First-principles data

Task: estimate the DFT (PBEsol) result for the (110) surface of MgSc$_2$Fe (space group P4/mmm) (8.8 Å film).
Answer: density of electronic states g(E) within roughly 0.2 eV on either side of the Fermi level 1.133 states/eV per atom

Q: What does HISS give for PdAu$_3$In$_3$Sn$_3$ (space group P3m1)?
A: The density of electronic states g(E) within roughly 0.2 eV on either side of the Fermi level is 0.286 states/eV per atom.

Q: What does DFT (PBEsol) give for the (110) surface of MnPd$_4$Al$_5$ (space group P4/mmm) (8.5 Å film)?
A: The density of electronic states g(E) within roughly 0.2 eV on either side of the Fermi level is 0.466 states/eV per atom and the largest local magnetic moment (spin contribution) is 2.998 μ_B.

Q: What does HISS give for the (100) surface of HfVGa (space group P4/nmm) (9.2 Å film)?
A: The density of electronic states g(E) within roughly 0.2 eV on either side of the Fermi level is 0.596 states/eV per atom.